DFT results

GaSb in F-43m, slip by 1/2[1-10] on (111), in the shuffle set, under 3% tensile strain along the plane's normal, counting the work against that constant stress by LDA on r²SCAN geometries (remark: not checked against measurements) -> unstable stacking fault energy γ_usf with relaxation only normal to the slip plane 889 mJ/m²
the reaction Ru(EtCp)2* → Ru(cyclo[C(CHCH3)CHCHCHCH])(EtCp)* + H* on Al-terminated RuAl(100) by rev-vdW-DF2 (remark: this method missed its lab check) -> Ea from the adsorbed reactant 1.18 eV, energy of the activated complex relative to the reactant in the gas phase 0.44 eV
gaseous Sn(acac)⁻, triplet, anion of: (acetylacetonato)tin by B2GP-PLYP-D3(BJ)//ωB97X-D3(BJ) (remark: the singlet is spin-contaminated, so the true gap is probably about twice this; a ground state's spin is unsure) -> ΔE(triplet → singlet) excluding zero-point energy 0.03 eV
Ru (0001), bare, tetrakis(tert-butoxo)hafnium adsorbed on a full inhibitor layer of (dimethylamino)trimethylsilane (bound by SiMe3(NMe2) → SiC5H14N* + ½ H2; 1.9 per nm²), less one molecule per cell,, slab cell with a surface area of 1.57 nm² by transition-state theory on r²SCAN+rVV10 (remark: not checked against measurements; the inhibitors move aside, over an unknown barrier; with estimated vibrations) -> Arrhenius activation energy of molecular desorption at 250 °C 1.13 eV, log10 of the pre-exponential factor for molecular desorption in s⁻¹ at 250 °C 20.8, log10 of the rate coefficient for molecular desorption in s⁻¹ at 150 °C 7.4, log10 of the rate coefficient for molecular desorption in s⁻¹ at 250 °C 10.0, log10 of the rate coefficient for molecular desorption in s⁻¹ at 350 °C 11.7
gas-phase dissociative ionization e⁻ + SiMe(OEt)3 → Si(OEt)3⁺ + CH3 + 2 e⁻ by B2GP-PLYP-D3(BJ)//ωB97X-D3(BJ) (remark: not checked against measurements) -> thermodynamic energy threshold E_thr at 0 K 9.76 eV
cubic C in Fd-3m, substitutional Mg atom, [defect] = 1×10²⁰ cm⁻³, q = -2, ignoring scattering from mobile carriers by PBEsol (partly with r²SCAN force constants) + T-matrix and Boltzmann transport (remark: the same calculation in r2SCAN missed its lab check on dopants that give free carriers; from a small supercell, whose images affect the defect strongly) -> lattice thermal conductivity at 300 K with defect scattering from the mass difference only 1230 W/(m·K), phonon thermal conductivity at 300 K with defect-induced force-constant changes but no mass difference 728 W/(m·K)
monoclinic (P21/c) ZrO2 with Si on 6.25% of the cation sites, clamped to the polar phase's (001) plane at -1% biaxial strain, in its own lowest orientation, one quasi-random Zr30Si2O64 cell by HSE06 on r²SCAN+rVV10 geometries (remark: not checked against measurements; the monoclinic phase is strongly distorted) -> highest occupied state relative to that of the polar Pca2_1 film (anion alignment) -0.14 eV, ΔEC relative to the polar Pca21 film (aligned at the anions) 0.03 eV
freestanding (100)-oriented tetragonal HfO2 (P42/nmc) thin film with a thickness of 8 cation layers, 3 adsorbed NH3 per face per 37 Å² surface unit cell, indices based on a 3.6 × 3.6 × 5.2 Å unit cell by r²SCAN+rVV10 (remark: not checked against measurements; some molecules are loosely bound and turn easily; sensitive to the arrangement of H) -> mean cation Bader charge QB in cation layer 7 from the higher-vacuum-level side 2.67 e, mean cation Bader charge QB in cation layer 8 from the higher-vacuum-level side 2.62 e
(3 NH2 + 1 NH3) per 4 top Al atoms on AlN(0001), reaction N-H* + HfCp(OMe)3 → N-Hf(OMe)3* + CpH (HfCp(OMe)3 = (cyclopentadienyl)trimethoxohafnium), slab cell with a surface area of 1.00 nm² by ωB97M-V//r²SCAN+rVV10 (remark: r2SCAN+rVV10 missed its lab check on barriers; a lower path may exist; the polar slab has an unscreened field) -> surface reaction barrier starting from the adsorbed state 2.09 eV, transition-state level, with the zero of energy at the separated reactants 1.21 eV
amidinate species AlH2(Me-amd) adsorbed on a (111)-oriented rhodium surface, Me-amd: N,N'-dimethylacetamidinate by detailed balance with unit sticking on RPBE//rev-vdW-DF2 (remark: the same calculation in rev-vdW-DF2 missed its lab check on binding energies; a bond is so stretched that an adsorbate may be little more than its pieces; some starts fell apart, so it may be short-lived) -> log10 of the desorption rate constant in s⁻¹ at 200 °C -10.4, log10 of the desorption rate constant in s⁻¹ at 300 °C -5.7, log10 of the desorption rate constant in s⁻¹ at 400 °C -2.4
methylated silica glass (SiCOH) with three Si atoms for every two methyl groups (simulation cell Si27C18O45H54), reaction Si-O + HF → Si-F + H-O of one molecule with one Si-O bond, one bond chosen for a low TS, 1.64 Å long, coordination 3 O + 1 C at the attacked Si and 2 Si at the leaving O, angle at that O 127° by r²SCAN+rVV10 (remark: this method missed its lab check on reaction energies; the glass is a bond-switching model) -> reaction energy relative to the gas-phase molecule and the pristine glass (negative = exothermic) -0.62 eV
anosovite-type Ta3N5, Ta-site Fe, Wyckoff 4c, CN = 6 (N), d_avg = 2.08 Å by DD-RSH-CAM (remark: this method missed its lab check) -> minimum stable charge q_min -2 e